First-principles data

Task: estimate the r2SCAN+rVV10 result for V (110)/TiO2-terminated SrTiO3 (001).
Answer: interface distance d_int 1.25 angstrom

Task: estimate the r2SCAN meta-GGA result for a film of amorphous Sc0.8Ti0.2O1.6 on GaN (remark: a learned potential made the glass).
Answer: gate dielectric density 3.594 g/cm3 and electronic contribution to the insulator's dielectric constant 4.290

Task: estimate the r2SCAN+rVV10 result for PbS (100)/GaO2H (100).
Answer: work of separation W_sep 0.34 J m⁻², minimum atom–atom distance between film and substrate 3.05 angstrom and interfacial dipole 0.02 eV

Task: estimate the r2SCAN+rVV10 result for BeO (11-20)/AlSb (110).
Answer: work of separation W_sep 0.02 J m⁻², minimum atom–atom distance between film and substrate 2.04 angstrom and interfacial dipole -1.13 eV

Task: estimate the r2SCAN meta-GGA result for ScAg on 6H-SiC(0001).
Answer: interface energy per unit area 0.96 J m⁻²

Q: What does r2SCAN with hybrid band edges give for a film of amorphous Ba0.9Sc0.1O1.05 on 4H-SiC (remark: a learned potential made the glass; this method failed a lab check: barrier for electrons)?
A: The conduction band offset (Ba0.9Sc0.1O1.05 relative to 4H-SiC) is -0.681 eV.

Task: estimate the r2SCAN+rVV10 with HSE06 band edges result for Cmcm NaAlF4(010) on Fm-3m GeTe(110).
Answer: valence band offset ΔEv (positive if lower in GeTe) -5.14 eV and conduction band offset ΔEc (positive if lower in GeTe) 3.87 eV

Task: estimate the r2SCAN meta-GGA result for a film of amorphous Y0.8Pr0.2O1.5 on 1L MoS2 (remark: a learned potential made the glass; this method failed its lab check).
Answer: gate dielectric density 5.183 g/cm3 and electronic contribution to the insulator's dielectric constant 3.825

Q: What does r2SCAN+rVV10 give for HfSiO4 (101)/IrO2 (100) (remark: an idealized interface; this method failed its lab check)?
A: The inverse interface capacitance 1/Ci (ions frozen) is 2.2 m²/F and the clamped-ion EOT penalty is 0.7 angstrom.

Q: What does r2SCAN with HSE06 band edges give for Ni2Ge on a GaAs (110) substrate (remark: this method failed a lab check: a barrier's change between two contacts on one III–V crystal; this method failed a lab check: a barrier's change between two nitrides or other such compounds on Si or Ge)?
A: The Schottky barrier Φn is 0.55 eV and the Schottky barrier Φp is 0.68 eV.

Task: estimate the r2SCAN+rVV10 with HSE06 band edges result for BaO (100) on a LaTaO4 (100) substrate.
Answer: valence band offset ΔEv (positive if lower in LaTaO4) 1.59 eV and conduction band offset ΔEc (positive if lower in LaTaO4) -0.18 eV

Q: What does r2SCAN+rVV10 with HSE06 band edges give for NiAl (110) deposited on cubic CdS (110) (remark: this method failed a lab check: a barrier's change between two metals on one substrate)?
A: The Schottky barrier Φn is -0.20 eV and the Schottky barrier Φp is 2.31 eV.

Task: estimate the r2SCAN+rVV10 result for BaPbO3 (110)/CaCrO4 (110).
Answer: work of separation W_sep 0.83 J m⁻², minimum atom–atom distance between film and substrate 2.20 angstrom and interfacial dipole -1.08 eV

Q: What does r2SCAN+rVV10 with HSE06 band edges give for Pt (110) deposited on ScAlN2 (110) [wurtzite (10-10)] (remark: this method failed a lab check: a barrier's change between two metals on one substrate)?
A: The Schottky barrier Φn is 2.65 eV and the Schottky barrier Φp is 1.56 eV.

Q: What does r2SCAN+rVV10 give for Pt (110)/body-centered cubic W (110)?
A: The work of separation W_sep is 5.53 J m⁻², the minimum atom–atom distance between film and substrate is 2.56 angstrom and the contact potential Vc is 0.51 eV.

Task: estimate the HSE06 + SOC result for the interface of Al0.9375In0.0625As with Ga0.3125Al0.6875As on a (001) GaAs substrate.
Answer: conduction band offset ΔEc (positive if lower in Al0.9375In0.0625As) 0.150 eV, valence band offset ΔEv (positive if lower in Ga0.3125Al0.6875As) -0.119 eV, computed band gap Eg of Al0.9375In0.0625As 1.923 eV and computed band gap Eg of Ga0.3125Al0.6875As 1.954 eV

Q: What does r2SCAN+rVV10 with HSE06 band edges give for Mg (0001)/1L WS2 (remark: this method failed a lab check: a barrier's change between two contacts, against spectra)?
A: The Schottky barrier Φn is 0.468 eV and the Schottky barrier Φp is 1.598 eV.

Q: What does r2SCAN+rVV10 give for Cu (111)/TaN-terminated Ta2N (10−11)?
A: The work of separation W_sep is 2.57 J m⁻², the min(W_sep, 2γ_metal) is 2.57 J m⁻², the contact angle is 67 deg and the interface distance d_int is 1.98 angstrom.

Task: estimate the r2SCAN+rVV10 with HSE06 band edges result for WN (10-12) deposited on ZnAl2Se4 (100) (remark: this method failed a lab check: a barrier's change between two metals on one substrate).
Answer: Schottky barrier Φn 1.91 eV and Schottky barrier Φp 1.32 eV

Task: estimate the r2SCAN with hybrid band edges result for a film of amorphous BLaO3 on 4H-SiC (remark: a learned potential made the glass; this method failed a lab check: barrier for electrons).
Answer: conduction band offset (BLaO3 relative to 4H-SiC) 1.475 eV

Q: What does r2SCAN+rVV10 give for P-4m2 AlInP2(100) [zincblende (110)] on P-3m1 CaZn2P2(10-11)?
A: The work of separation W_sep is 0.59 J m⁻², the minimum atom–atom distance between film and substrate is 2.36 angstrom and the interfacial dipole is 0.88 eV.

Q: What does r2SCAN with HSE06 band edges give for crystalline V3TiN4 on top of amorphous HfO2 (remark: a learned potential made the glass; doubtful)?
A: The Schottky barrier Φp is 4.018 eV.

Task: estimate the r2SCAN+rVV10 result for CrB (111)/HfS2 (0001) (remark: this method failed a lab check: work of separation).
Answer: work of separation W_sep 0.63 J m⁻²

Task: estimate the r2SCAN+rVV10 with HSE06 band edges result for NaF (100) on a ScAuSn (100) substrate.
Answer: valence band offset ΔEv (positive if lower in ScAuSn) -7.52 eV and conduction band offset ΔEc (positive if lower in ScAuSn) 1.16 eV

Q: What does r2SCAN+rVV10 give for KH (100)/TiO2 (100) [P42/mnm]?
A: The work of separation W_sep is 0.25 J m⁻², the minimum atom–atom distance between film and substrate is 2.78 angstrom and the interfacial dipole is -1.42 eV.

Q: What does HSE06 + SOC give for the interface of Mg0.8125Zn0.1875Se with Hg0.6875Zn0.125Cd0.1875S on a (001) InP substrate?
A: The conduction band offset ΔEc (positive if lower in Mg0.8125Zn0.1875Se) is -1.760 eV, the valence band offset ΔEv (positive if lower in Hg0.6875Zn0.125Cd0.1875S) is -0.571 eV, the computed band gap Eg of Mg0.8125Zn0.1875Se is 3.220 eV and the computed band gap Eg of Hg0.6875Zn0.125Cd0.1875S is 0.889 eV.

Q: What does r2SCAN+rVV10 give for V3Sb (110)/V (110)?
A: The work of separation W_sep is 5.23 J m⁻², the minimum atom–atom distance between film and substrate is 2.13 angstrom and the contact potential Vc is -1.15 eV.

Q: What does HSE06 + SOC give for the interface of Ga0.0625Al0.9375P with Al0.8125Ga0.1875As0.6875P0.3125 on a (110) GaAs substrate?
A: The conduction band offset ΔEc (positive if lower in Ga0.0625Al0.9375P) is 0.251 eV, the valence band offset ΔEv (positive if lower in Al0.8125Ga0.1875As0.6875P0.3125) is -0.304 eV, the computed band gap Eg of Ga0.0625Al0.9375P is 2.034 eV and the computed band gap Eg of Al0.8125Ga0.1875As0.6875P0.3125 is 1.981 eV.

Q: What does r2SCAN+rVV10 give for Ag (111)/PtSi (111)?
A: The work of separation W_sep is 2.22 J m⁻², the min(W_sep, 2γ_metal) is 2.22 J m⁻², the contact angle is 38 deg and the interface distance d_int is 1.90 angstrom.

Q: What does r2SCAN+rVV10 give for NiAl(110) on HfO2(001) (baddeleyite structure)?
A: The interface distance d_int is 1.76 angstrom.

Q: What does r2SCAN+rVV10 with HSE06 band edges give for cubic GeTe (111) on a rhombohedral MoS2 (0001) substrate?
A: The valence band offset ΔEv (positive if lower in MoS2) is 1.11 eV and the conduction band offset ΔEc (positive if lower in MoS2) is -0.02 eV.

Q: What does r2SCAN+rVV10 with HSE06 band edges give for Pm-3m YbIn(110) on F-43m InSb(110) (remark: this method failed a lab check: a barrier's change between two metals on one substrate)?
A: The Schottky barrier Φn is -0.28 eV and the Schottky barrier Φp is 0.36 eV.